Calculated properties

According to r2SCAN+DMFT at 600 K with a fixed double counting, Co3Ga [P6_3/mmc] (remark: with mostly assumed scattering) has a κe(600 K) from paramagnetic DMFT of 21.6 W/m-K.
According to r²SCAN, Mn3Al10 [P63/mmc] has a volume per atom of 14.8 Å3/atom.